DFT results

Compound, Symmetry, Case, Functional, Remark, Result
B4 ZnO, -, "vacancy–Cu defect pair (V_O–Cu_Zn), charge 0, spin 1/2, about Cs symmetry, nucleus: O with 1 Cu at 1.95 Å and 3 Zn at 1.97 to 2.00 Å, 1.95 Å from the atom with the most spin, mean of 2 alike", HSE, this charge is never the stable one, integrated p spin density inside the atomic PAW sphere 0.043 electrons
adsorbed Si2H6 on a bare monoclinic HfO2 (001) surface, -, "coverage 0.95 per nm², reacted: split into Si2H5 (on Hf and O) and H (on Hf), 1 Si-H bond opened", RPBE-D3//r²SCAN+rVV10, "not checked against measurements; the surface is metastable, as it has a lower form; other products may be lower", "adsorption energy with surface reaction, referenced to the gas-phase molecule (exothermic negative) -1.49 eV"
β-Si3N4(0001) with surface densities of 6.0 nm⁻² for NH2 and 6.0 nm⁻² for NH, -, "band of the scissor of NH2 bonded to Si (3 modes per cell) at the reacting site before the step N-H* + SiPh(OMe)3 → N-SiPh(OMe)2* + MeOH, A_cell = 1.5 nm²", r²SCAN+rVV10, such values missed their lab check in r2SCAN+rVV10, harmonic wavenumber of the lowest mode in the band 1525 1/cm; maximum harmonic wavenumber among the band's modes 1532 1/cm; harmonic wavenumber for polarization perpendicular to the surface 1532 1/cm; harmonic wavenumber for an electric field parallel to the surface 1525 1/cm
self-trapped holes (a peroxide at charge +2) in amorphous Ga-Zn oxide (Ga:Zn = 1:1), -, "on atoms within a few Å of an O site at the top of the valence band, originally bonded to Ga at 1.99 Å, Zn at 2.00 Å, Zn at 2.04 Å, Ga at 2.05 Å", HSE06 (relaxed in HSE06), "a learned potential made the glass; not checked against measurements, and a related check on crystals missed; one site in one model", transition level ε(+2/0) measured down from the CBM 2.01 eV; transition level ε(+2/+1) measured down from the CBM 1.52 eV; transition level ε(+1/0) measured down from the CBM 2.50 eV; transition level ε(+2/0) measured from the VBM 0.85 eV; transition level ε(+2/+1) measured from the VBM 1.35 eV; transition level ε(+1/0) measured from the VBM 0.36 eV
amorphous In-Ga oxide (In:Ga = 3:1), -, "O atom (bonded to 2 In and 1 Ga at 1.87 to 2.33 Å), defect-free, quenched sample 7", r²SCAN with semicore states, such values missed their lab check; a learned potential made the glass, NQCC C_Q for ¹⁷O -3.48 MHz
"TiN(111), with a full layer of NH in the places of the next N", -, "reaction N-H* + SiH2(NEt2)2 → N-SiH2(NEt2)* + HNEt2 (first ligand exchange), 0.93 nm² cell", RPBE//r²SCAN+rVV10, not checked against measurements, "E_ads before reaction (negative = bound) 0.55 eV; reaction energy with both reactants and products at infinite separation 1.01 eV; best-site reaction energy including product desorption, from separated reactants to separated products (best of the sites found) -0.03 eV"
sphalerite-type CdTe, -, "Ru dopant on a Cd site (Ru_Cd), spin magnetic moments of 3 and 4 μB in charge states +1 and 0, respectively, metastable in charge state +1", r²SCAN, a lower electronic state was found; such energies were too low in their lab check, "E_em^vert (e⁻ capture, initial q = +1) 0.78 eV; vertical photoionisation energy for hole release from charge state +1 0.39 eV"
rhombohedral ZnInGaO4, "R3m, #160", "As dopant on a Ga site (As_Ga), chemically ordered cell with 1 × 10²⁰ neutral defects per cm³, at 300 K within the relaxation time approximation", HSE06 (partly with r²SCAN force constants) + T-matrix and Boltzmann transport, "the same calculation in r2SCAN missed its lab check; the real, disordered material conducts heat much less well", MFP below which phonons contribute 50% of the lattice thermal conductivity 200 nm
3C-SiC, "F-43m, #216", "Cr dopant on a Si site (Cr_Si), total magnetic moment 1 μB for q = +1 and 2 μB for q = 0", DD-r²SCAN, such values missed their lab check, emission FWHM at 0 K for electron capture in charge state +1 0.42 eV
a single Ir adatom on Ag(111) under 1.5% of biaxial tension, -, -, transition-state theory on RPBE with r²SCAN+rVV10's prefactor, "not checked against measurements; functionals disagree on its spin; only a scale, as the barrier is under 3 kT", single-path hopping rate in the most favorable direction at 25 °C 1.3e+11 s⁻¹; single-path hopping rate in the most favorable direction at 100 °C 2.2e+11 s⁻¹; single-path hopping rate in the most favorable direction at 250 °C 3.9e+11 s⁻¹; single-path hopping rate in the most favorable direction at 400 °C 5.3e+11 s⁻¹
rutile TiO2, P42/mnm, "Co on Ti's site, charge 0, spin 1/2, about C1 symmetry, nucleus: O with 1 Co at 1.91 Å and 2 Ti at 1.93 to 2.00 Å, 1.91 Å from the atom with the most spin", HSE, "a lower, rearranged state exists", smallest-magnitude principal value of the ¹⁷O hyperfine tensor 3.78 MHz; principal component of A(¹⁷O) with the second-largest magnitude 14.7 MHz; oxygen-17 hyperfine interaction tensor eigenvalue farthest from zero -15.4 MHz; core contribution to the ¹⁷O Fermi contact term 1.01 MHz
reaction Rh(MeCp)* + H* → Rh* + MeCpH* on Rh(100), -, MeCpH: 1-methylcyclopentadiene, harmonic transition-state theory on RPBE//rev-vdW-DF2, "the saddle is only one stage's, and another may be higher; the barrier may be far too high, as the path may not begin at the reactant's lowest pose; DFT didn't follow the whole path", "lg(k_rev/s⁻¹) at 300 °C, site-normalised, unit coverages 5.7"
bixbyite In2O3, -, "Tc dopant on an In site (Tc_In), charge +3, spin 1/2, on the In site with 6 O at a mean 2.19 Å, about C2 symmetry, nucleus: In with 6 O at 2.10 to 2.34 Å, 3.4 Å from the atom with the most spin, mean of 2 alike", HSE, the isotropic part lacks core polarization, smallest-magnitude principal value of the ¹¹⁵In hyperfine tensor 87.0 MHz; ¹¹⁵In A-tensor principal component (middle in magnitude) 87.7 MHz; largest-magnitude principal component of the indium-115 hyperfine interaction 104 MHz
Ru, Fm-3m, "in compression along [111], other stresses relaxed", GGA-PBEsol, -, compressive load per unit instantaneous area at 0.8% axial shortening 5.14 GPa; compressive load per unit instantaneous area at 2% axial shortening 13.4 GPa; compressive load per unit instantaneous area at 4% axial shortening 28.6 GPa
Si dangling bond (backed by three C) with N in place of the Si near the interface of SiO2 on the polar faces of 4H-SiC (model 2), -, "d = 0.8 Å into 4H-SiC, interface 1: SiO2/Si-face 4H-SiC(0001)", HSE, one site in one model; this method missed its lab check, "isotropic N-14 hyperfine coupling constant of the atom with the largest spin density, charge state +1 49.9 MHz"
the reaction CN* → C* + N* on Al/Co-terminated CoAl(110), -, -, harmonic transition-state theory on rev-vdW-DF2, this method missed its lab check on barriers, "lg(k_rev/s⁻¹) at 300 °C, site-normalised, unit coverages -4.7"
Ir(EtCp)(cod) adsorbed on Ir(211) precovered with 7.7 CO per nm², -, "1.82 nm² cell, cod: 1,5-cyclooctadiene", optB88-vdW//rev-vdW-DF2, "the same calculation in rev-vdW-DF2 missed its lab check on clean surfaces; an adsorbate's ring lies on the surface, and has nearly left its metal; it binds differently on the clean surface", change in adsorption energy relative to the clean surface (positive = weaker binding) 2.08 eV
H substituting for one Ru atom at a depth of 4.2 Å in Ru/Si-terminated RuSi(110) (CsCl structure), -, "vacancy formation included, H at the side of the vacancy", RPBE on rescaled rev-vdW-DF2 geometries, the same calculation in rev-vdW-DF2 missed its lab check on pure metals, "substitution energy E_sub, H on Ru site, μ_H = ½ μ(H2, gas), μ_Ru = μ(bulk Ru) 2.85 eV"
monoclinic Ga2O3, -, "Sn–N defect pair (Sn_Ga–N_O), charge +1, spin 1/2, on the Ga site with 6 O at a mean 2.00 Å and the O site with 3 Ga at a mean 1.87 Å, about Cs symmetry, nucleus: Ga with 3 O at 1.82 to 1.85 Å and 1 N at 1.89 Å, 1.89 Å from the atom with the most spin, mean of 2 alike", PBEsol on HSE06 geometries, the isotropic part lacks core polarization, gallium-69 contact hyperfine constant -94.9 MHz; Ga-69 dipolar hyperfine constant A_dip (A∥ = A_iso + 2A_dip) 2.17 MHz
HfZrO4, "Pc, #7", "Y–Ti defect pair (Y_Zr–Ti_Hf), polar orthorhombic phase, Hf and Zr in alternate (001) planes, charge -1, atom: Ti with 7 O at 1.87 to 2.43 Å, part of the defect", r²SCAN, -, Ti Bader charge q (ground state) 2.31 e
gas-phase dissociative electron attachment e⁻ + PtMe2(PMe3) → PtMe(PMe3) + CH3⁻, -, -, PBE0-D3(BJ)//ωB97X-D3(BJ), not checked against measurements, 0 K thermochemical threshold energy 2.49 eV
amorphous indium zinc oxide with an atomic In:Zn ratio of 1:3, -, "O atom (bonded to 1 In and 3 Zn; 3.37 Å from the defect) at interstitial H (charge -1; as a hydroxyl; nearest metals In at 2.6 Å, Zn at 2.7 Å, In at 2.7 Å, Zn at 2.9 Å and Zn at 2.9 Å)", r²SCAN, "not checked against measurements; a learned potential made the glass; it may ionize in a larger cell; metals trap two of the electrons, and in HSE06 such forms are almost never as stable as charge +1; includes a lasting rearrangement of the glass; without the cell's charged background, about 0.2 eV higher per unit of positive charge; with the core hole its sign may differ", initial-state ΔBE(O 1s) vs. the O mean in the defect-free film -0.20 eV; initial-state oxygen 1s core-electron binding energy minus that of the same atom without the defect -0.43 eV
nitrogen vacancy near the a-Al2O3/a-Si3N4 interface, -, "d = 1.2 Å from interface 2 into a-Si3N4, local coordination 3 × Si", HSE, one site in one model; the defect moves or rebonds away from this site; this method missed its lab check, "ε(+1/-1) − E_VBM, a-Si3N4 2.31 eV; conduction band minimum of amorphous Si3N4 minus the (+1/-1) charge transition level 2.14 eV; ε(+1/-1) − E_VBM, a-Al2O3 4.44 eV; conduction band minimum of amorphous Al2O3 minus the (+1/-1) charge transition level 0.99 eV"
cubic ZnS, -, "vanadium dopant on a Zn site, total magnetic moment 2 μB for q = +1 and 3 μB for q = 0", HSE, "such barriers missed their lab check, and real ones can be far lower", Marcus barrier for electron capture in charge state +1 0.63 eV; classical barrier for hole capture at charge state 0 (configuration-coordinate diagram) 0.92 eV; Marcus barrier for hole capture in charge state 0 0.87 eV
InF3(01-12), -, "reaction In(SCH3)* + F* + CH3SH(g) → In(SCH3)2* + HF(g) at a top In atom (originally bonded to 6 F), A = 1.17 nm² per surface cell", HSE06-D3(BJ)//r²SCAN+rVV10, not checked against measurements, energy of reaction for ligand uptake -0.10 eV
"hydroxylated (111) surface of bixbyite-type Y2O3, bearing 3.1 bridging OH groups per square nanometre", -, "reaction O-H* + Ti(NMe2)4 → O-Ti(NMe2)3* + HNMe2 (first ligand exchange), lateral cell area of 1.94 nm²", RPBE//r²SCAN+rVV10, r2SCAN+rVV10 missed its lab check on barriers; a higher saddle may lie on the way, E_TS relative to separated reactants 1.59 eV; reverse reaction barrier relative to the adsorbed product state 1.54 eV
near-interface arsenic vacancy in the HfO2/Ga-terminated GaAs(001) stack, -, "d = 7.6 Å from interface 1 on the GaAs side, upper GaAs (001) face with cation termination contacting HfO2, 4×Ga coordination", r²SCAN, one site in one model; includes a wider rearrangement of the stack; the same calculation in HSE06 missed its lab check, effective correlation energy U for defect charge q = -1 0.70 eV
"absorbed moisture (a single H2O, molecular or as two -OH groups) in amorphous indium-gallium-zinc oxide with a metal atom ratio of 2:1:2", -, "at a site beside a void where it rests at charge 0 as two hydroxyls, with O bonded to Ga at 1.85 Å, Zn at 1.97 Å, and O bonded to Zn at 2.01 Å, In at 2.13 Å", DD-PBE0, "a learned potential made the glass; not checked against measurements, and a related check on crystals missed; one site in one model", energy of the dissociated state (two OH groups) relative to the molecular state -0.46 eV
protonolysis reaction SiI3OCH3(g) + HI(g) → SiI4(g) + CH3OH(g), -, -, r²SCAN-D4//ωB97X-D3(BJ), -, molar reaction enthalpy Δ_rH at T = 298 K 41.9 kJ/mol
Ni(CH3N(CH3)CH2CHN(CH3)CH3)Cl2 adsorbed on Ni/Si-terminated NiSi(010) (axes b < a < c), -, -, rev-vdW-DF2, "some starts fell apart, so it may be short-lived", smallest bond length between Ni of the adsorbate and Si of the surface 2.33 Å; shortest bond between an Ni atom of the adsorbate and an Ni atom of the surface 2.38 Å; smallest bond length between C of the adsorbate and Si of the surface 1.96 Å; smallest bond length between N of the adsorbate and Si of the surface 2.08 Å; smallest bond length between Cl of the adsorbate and Si of the surface 2.23 Å; intra-adsorbate Ni–N bond length 2.21 Å
protonolysis reaction SiCl(CH3)3(g) + CH3SH(g) → Si(CH3)3(SCH3)(g) + HCl(g), -, -, ωB97X-D3(BJ), -, change in entropy from reactants to products at 298 K and 1 bar -10.8 J/(mol K); ΔZPE of reaction -4.2 kJ/mol
an extra Nb atom in amorphous TaB2, -, "relaxed from the largest voids, mean over sites", r²SCAN, this method missed its lab check; a learned potential made the glass; other atoms move most in some hops; single hops understate the barrier to diffusion, "lowest barrier for a single hop 3.15 eV; solution energy at the saddle point of the lowest-barrier hop, relative to bulk Nb 2.89 eV"